diamond cubic elemental silicon, Fe–H complex (Feᵢ–Hᵢ), charge +1, spin 1, about Cs symmetry, nucleus: Fe with 9 Si at 2.30 to 2.83 Å, part of the defect and with the most spin by r²SCAN on HSE06 geometries (remark: transition-metal guests' couplings missed their lab check; the orbital term is left out, and may be large) => ⁵⁷Fe isotropic HFC constant -11.2 MHz, b(⁵⁷Fe) in A∥ = a + 2b -2.87 MHz
SrRh₆As₄ [P6̄m2, no. 187], r2SCAN structure by PBEsol + Boltzmann transport with a constant mean free path (remark: the same calculation in r2SCAN missed its lab check) => 1/(e·abs(mean RH)) at 295 K 6.04 ×10²² cm⁻³, Hall mobility μH at 295 K per nanometer of mean free path 0.545 cm²/Vs
adatom on Ru(0001), reaction Ru(acac)2* → Ru(acac)2(g) at the added Ru atom (originally bonded to 3 Ru), 1.57 nm² cell by r²SCAN+rVV10 (remark: not checked against measurements) => E_des of the etch product 4.58 eV
4H-SiC [P63mc], Cl on C's site next to a vacancy of C, on the hexagonal site of C and the hexagonal site of C, net spin 1 μB at charge 0 and 0 μB at charge -1 by r2SCAN meta-GGA (remark: such values missed their lab check) => FWHM at 0 K of the luminescence from hole capture by a centre of charge -1 0.47 eV
reaction Mo(OH)* → Mo* + OH* on Mo/N-terminated β-Mo2N(001) by rev-vdW-DF2 => d(Mo–O) at the transition state for the bond being cleaved 2.94 angstrom, imaginary frequency of the transition state (magnitude, rigid slab) 142 1/cm, net atomic Bader charges summed over the adsorbate in the transition state -0.57 e, zero-point energy correction to the forward activation energy 0.01 eV
wurtzite Zn0.67Mg0.33O with Sc on 4.17% of the cation sites and compensating vacancies on 2.08% of the cation sites, stress-free, one quasi-random Zn29Mg16Sc2O48 cell by r²SCAN+rVV10 (remark: not checked against measurements; functionals disagree widely) => kt² 20.7 %
borophosphosilicate glass with three B and two P to 14 Si (modelled as Si28B6P4O75), reaction P-O + H2O → P-OH + H-O of one molecule with one P-O bond, at one 1.56 Å bond picked as typical, with the attacked P bonded to 4 O, and the leaving O to 1 P and 1 Si at an angle of 151° to the bond, with the molecule beside it, before it reacts by r²SCAN+rVV10 (remark: the glass is a bond-switching model; other bonds change too) => d(P–O) between the attacked and leaving atoms 1.54 angstrom, r(P_attacked–O_molecule) 3.72 angstrom, distance between the attacking molecule's oxygen and the transferring hydrogen 1.00 angstrom, distance between the leaving O and the transferred H 4.01 angstrom
amorphous phase of In-Ga-Zn-O with 2:1:2 cation stoichiometry, O atom (of a hydroxyl; neighbours Ga at 1.91 Å (which has 4 O), Zn at 2.08 Å (5 O), In at 2.57 Å (6 O); H at 0.997 Å; 1.0 Å from the defect) at interstitial H (charge +1; as a hydroxyl; nearest metals Ga at 2.3 Å, Ga at 2.5 Å, Zn at 2.7 Å, Ga at 3.3 Å and In at 3.3 Å), 1 eV broadening, energy scale calibrated to ZnO's measured peak by r²SCAN with half a core hole (remark: not checked against measurements; a learned potential made the glass; includes a lasting rearrangement of the glass) => oxygen K-edge photoabsorption cross section at peak 1 of 3 1.10 Mb, cross section at the 2nd of 3 maxima in the O K-edge NEXAFS 1.41 Mb, O K-edge NEXAFS cross section at the 3rd of 3 maxima 0.67 Mb